Computed values

(10-11) Na3Bi surface [P-3c1, No. 165], thickness t = 10.3 Å
functional: DFT-PBEsol
γ_surf: 0.43 J m-2

MgGa5 [C2/m], (110) surface, 7.3 Å film
functional: DFT-r2SCAN
remark: doubtful: it includes the strain energy of another functional's geometry
γ_surf: 0.41 J m-2

(110) CoPtNi2Al4 surface [P4mm, No. 99], thickness t = 4.1 Å
functional: DFT-r2SCAN
γ_surf: 1.71 J m-2

(11-20) TiRhZn surface [P-3m1, No. 164], thickness t = 8.7 Å
functional: DFT-r2SCAN
γ_surf: 1.76 J m-2

(001) Rb2MgCl2Br2 surface [I4/mmm, No. 139], thickness t = 8.4 Å
functional: optPBE-vdW
γ_surf: 0.17 J m-2

(11-20) SrSn2Te3 surface [P-3m1, No. 164], thickness t = 11.3 Å
functional: DFT-r2SCAN
γ_surf: 0.43 J m-2

(10-10) NbW2 surface [P-3m1, No. 164], thickness t = 7.8 Å
functional: DFT-PBEsol
γ_surf: 3.67 J m-2

(11-20) SrMg2P2 surface [P-3m1, No. 164], thickness t = 8.6 Å
functional: mBEEF
remark: doubtful: it includes the strain energy of another functional's geometry
γ_surf: 0.91 J m-2

(100) Sc3SnO surface [P4/mbm, No. 127], thickness t = 9.2 Å
functional: DFT-PBEsol
γ_surf: 1.38 J m-2

(001) TlFeBr4 surface [Pnna, No. 52], thickness t = 15.2 Å
functional: DFT (LDA)
remark: not the ground state; doubtful: it includes the strain energy of another functional's geometry
γ_surf: 0.13 J m-2

(11-20) cubic SnTe surface, thickness t = 13.3 Å
functional: DFT-r2SCAN
remark: doubtful: it includes the strain energy of another functional's geometry
γ_surf: 0.23 J m-2

(100) TiMo surface [Pmmn, No. 59], thickness t = 8.9 Å
functional: HISS
remark: doubtful: it includes the strain energy of another functional's geometry
γ_surf: 2.63 J m-2

(001) Ba4PtP surface [C2/c, No. 15], thickness t = 12.7 Å
functional: vdW-DF3-opt2
remark: doubtful: it includes the strain energy of another functional's geometry
γ_surf: 0.36 J m-2

(10-11) V4C3 surface [R-3m, No. 166], thickness t = 12.5 Å
functional: r2SCAN+D3(BJ)-ATM
γ_surf: 3.91 J m-2

Cs3ReO4 [I-42m], (100) surface, 10.1 Å film
functional: DFT-PBEsol
γ_surf: 0.30 J m-2

PdAu [Pmma], (100) surface, 4.7 Å film
functional: DFT-HSE06
remark: doubtful: it includes the strain energy of another functional's geometry
γ_surf: 1.09 J m-2